Sc₄Sb₂PS in P4/mmm, no. 123
functional: HSE06
computed E_g: 0.00 eV

Na₂AlF₅ in Immm, no. 71
functional: mTASK
computed E_g: 11.62 eV

CaV₃O₈ in P2₁/m, no. 11
functional: PBEsol
computed E_g: 0.24 eV

Ga₄Al₄Se₇S in P3m1, no. 156, 1.5 GPa
functional: B3PW91
computed E_g: 2.09 eV

Fe2CoMn3 in P2/m, -0.5% biaxial strain in the (010) plane
functional: PBEsol+DMFT
computed E_g: 0.00 eV

C₆N₆O₃ in P2₁/c, no. 14, 6 GPa
functional: PBEsol
computed E_g: 3.37 eV

W₂MoSe₄Te₂ in P3m1, no. 156
functional: TASK
computed E_g: 0.88 eV

TaSn₂S₆ in C2/m, no. 12
functional: rVV10
computed E_g: 0.00 eV

In₃GaSe₃S in R3m, no. 160
functional: r2SCAN+D3(BJ)
computed E_g: 0.91 eV

Fe₃Co₃Cu₄ in P3m1, no. 156
functional: HSE06
computed E_g: 0.00 eV

2H-YCuO₂, under biaxial strain of -3% in the (0001) plane
functional: GW (G0W0@r2SCAN)
computed E_g: 3.63 eV
expt.: unstrained YCuO2 (phase not stated): optical gap = 3.5 eV

NbFePd₄ in Cmmm, no. 65
functional: HSE06
computed E_g: 0.00 eV